Simulation summary

We ran r²SCAN on La$_{2}$YSi$_{2}$ (P4/mbm, #127) and found that its unscreened free-electron (Drude) plasma energy is 1.57 eV, its minimum unscreened plasma energy over polarizations is 1.50 eV, its lowest-energy plasmon is 13.48 eV, its fraction of incident sunlight absorbed by an opaque specimen is 48 %, its visible transmittance T$_{vis}$ at a film thickness of 10 nm is 24 % and its width of the photon-energy range with hyperbolic dispersion is 0.00 eV.

We ran HSE06 on CsK2BS3 (Pmmn) and found that its theoretical VBM–CBM gap is 3.53 eV.

We ran r²SCAN on SnBiP$_{2}$ (R$\bar{3}$m, #166) and found that its bismuth 6p band centre (filled states only, Fermi level at zero) is -4.07 eV, its number of electrons in occupied 3p states per P atom is 3.7 and its phosphorus 3p band centre (filled states only, Fermi level at zero) is -3.17 eV.

We ran HSE06 on MgV$_{2}$O$_{4}$ (P1, #1) and found that its theoretical direct band gap is 2.73 eV.

We ran r²SCAN on La$_{8}$RhIr$_{4}$ (R$\bar{3}$m, #166) (remark: metallic, and in good metals electrons carry most of the heat) and found that its K/μ is 2.38, its longitudinal wave velocity is 2.88 km/s, its S-wave velocity V$_{S}$ is 1.49 km/s, its average sound velocity is 1.67 km/s, its Debye temperature θ$_{D}$ is 158 K and its amorphous limit of the lattice thermal conductivity is 0.33 W/mK.

We ran r²SCAN on Mg5Cu2Ga5 (C2/m) and found that its density of electronic states at ε$_{F}$ is 0.30 per eV per atom.

We ran r²SCAN on the 99Ru Mössbauer resonance in Sc$_{6}$RuCu$_{5}$ (Cmmm, #65) and found that its isomer shift (IS) at the Ru site relative to Ru metal is 0.13 mm/s, its e²qQ for Ru is 0.13 mm/s, its zz component of the Ru electric-field-gradient tensor in its principal axis system is 1.67 ×10²¹ V/m² and its EFG asymmetry parameter η at the Ru site is 0.19.

When monoclinic UMg2K3Se6 (C2/m) is calculated with r2SCAN+rVV10 shifted to the HSE06 gap, the refractive index n for 589 nm light polarised normal to (001) is 2.38, the refractive index n at 45° from [100] (λ = 589 nm) is 2.63 and the RI at 589 nm (vibration direction 45° from b) is 2.63.